{"compound": "amorphous Al2O3 with 7.2 OH per nm², carrying the product of O-H* + Ru(tmm)(CO)3 → O-Ru(CO)3(tmm·H)*", "system": "reaction Ru(CO)3(tmm·H)* + H2 → Ru(CO)2(tmm·H)(H2)* + CO, 1.11 nm² cell, gas at 10 Pa", "method": "transition-state theory on rev-vdW-DF2//r2SCAN+rVV10", "remark": "not checked against measurements; one patch of a glass that a learned potential made; the precursor's own reaction is doubtful; the slab has a lower form; with estimated vibrations", "E_A (Arrhenius) for volatile product desorption at 250 °C [eV]": 0.16, "common logarithm of k_des in s⁻¹ for the volatile product at 250 °C": 11.9}
{"compound": "4H-carborundum", "system": "F atom occupying a C lattice site complexed with the Si vacancy, Si_h–C_k site pair, total magnetization 1 μ_B (q = +2) and 2 μ_B (q = +1)", "method": "HISS", "remark": "may be a broken-symmetry spin state; such values missed their lab check", "E_em for electron capture at q = +2 (vertical, if radiative) [eV]": 2.14, "vertical excitation energy from the defect level to the CBM, initial charge state +1 [eV]": 2.74, "vertical transition energy for radiative hole capture, initial charge state +1 [eV]": 0.94, "vertical excitation energy from the VBM to the defect level, initial charge state +2 [eV]": 1.54}
{"compound": "bare Cu(111)", "system": "intact adsorbed N2H4, coverage 1.14 per nm²", "method": "r2SCAN on r2SCAN+rVV10 geometries", "work function with the adsorbate present [eV]": 3.28}
{"compound": "non-polar orthorhombic (Pbcn) HfO2 with Zr on 50% of the cation sites, with the dopants filling adjacent cation planes in turn, normal to the polar phase's b axis", "system": "fully relaxed Hf16Zr16O64 supercell", "method": "PBEsol", "shortest lattice parameter of the pseudocubic cell [Å]": 4.945, "middle pseudocubic lattice parameter [Å]": 5.199, "largest pseudocubic lattice parameter [Å]": 5.696}
{"compound": "the gas-phase dissociation InMe(OSiMe3) → InMe + OSiMe3", "method": "r2SCAN-D4//ωB97X-D3(BJ)", "remark": "not checked against measurements", "dissociation energy at 0 K [eV]": 2.72}
{"compound": "Si(100)-(2×1), with one Cl on each dimer atom", "system": "etch step Cl2(g) → Cl (held as an anion, near the surface but with no covalent bond to it) + Cl (on the site's own Si and its neighbour Si), with the surface's Si-Si (the named bond) parted (the first reaction of Cl2 near the Si-Si dimer bond of (*Si)2(*SiCl)SiCl), 1.18 nm² cell", "method": "rev-vdW-DF2//r2SCAN+rVV10", "remark": "not checked against measurements", "reactant adsorption energy before reaction (negative means binding) [eV]": -0.16, "reaction energy from the separated reactants to the product [eV]": -0.22}
{"compound": "4H-SiC (P63mc) with P on 2.08% of the Si sites (1.0×10²¹ cm⁻³)", "system": "periodic array of neutral dopants, site beside 4 C (quasi-cubic), at the undoped r2SCAN lattice, site symmetry 3m, no spin-orbit coupling", "method": "TASK on r2SCAN geometries", "remark": "not checked against measurements; another form is close in energy, and other methods may prefer it", "folding-corrected band slope dE/dk at the Fermi surface relative to the undoped band's": 0.98, "spectral weight of the unfolded band at the Fermi surface [%]": 96, "P-derived fraction of the band at the Fermi level E_F [%]": 4.1, "host band weight on the substitution site before doping (at the Fermi surface) [%]": 1.2}
{"compound": "SiH3SiH2* → SiH3* + SiH2* on Ni-terminated δ-Ni2Si(100) (b < a < c)", "method": "harmonic transition-state theory on r2SCAN+rVV10//rev-vdW-DF2", "remark": "the same calculation in rev-vdW-DF2 missed its lab check on barriers; the barrier may be too low, as DFT didn't follow the whole path", "base-10 logarithm of the per-site reverse rate constant in s⁻¹ at 300 °C and unit coverages": 5.0}
{"compound": "amorphous InGaZnO4 (a-InGaZnO4)", "system": "Ga atom (bonded to 4 O; 2.21 Å from the defect) at an O vacancy holding one H (charge -1; as H on metal; the missing O was bonded to 3 In and 1 Ga; nearest metals Ga at 1.5 Å, Zn at 1.9 Å, Ga at 2.2 Å, Zn at 3.2 Å and Ga at 3.3 Å)", "method": "r2SCAN", "remark": "not checked against measurements; a learned potential made the glass; metals trap two of the electrons, and in HSE06 such forms are almost never as stable as charge +1; without the cell's charged background, about 0.2 eV higher per unit of positive charge; with the core hole its sign may differ", "initial-state Ga 1s core-level binding energy shift relative to the Ga average in the defect-free film [eV]": 0.06, "initial-state ΔBE(Ga 1s) vs. the same atom without the defect [eV]": -0.03}
{"compound": "amorphous In-Ga-O with In:Ga = 3:1", "system": "O atom (bonded to 3 In and 1 Ga at 2.08 to 2.14 Å), pristine, quenched model 2", "method": "r2SCAN", "remark": "such values missed their lab check; a learned potential made the glass", "¹⁷O quadrupole coupling constant (C_Q) [MHz]": -2.13, "electric-field-gradient (EFG) asymmetry η": 0.71}
{"compound": "SiF2 adsorbate on the (101) surface of α-cristobalite SiO2 with a single silanol coverage of 4.9 per nm²", "system": "intact molecule, surface coverage 0.61 nm^-2", "method": "HSE06-D3//r2SCAN+rVV10", "remark": "the same calculation in r2SCAN+rVV10 missed its lab check; at best metastable, as a reacted form is lower in r2SCAN+rVV10", "electronic adsorption energy ΔE_ads, exothermic negative [eV]": -0.80}
{"compound": "antipolar orthorhombic (Pbca) ZrO2 with Be on 3.12% of the cation sites and compensating vacancies on 1.56% of the O sites", "system": "stress-free, one quasi-random Zr31BeO63 cell", "method": "r2SCAN+rVV10", "remark": "not checked against measurements", "shortest lattice parameter of the pseudocubic cell [Å]": 5.019, "middle pseudocubic lattice parameter [Å]": 5.094, "largest pseudocubic lattice parameter [Å]": 5.267}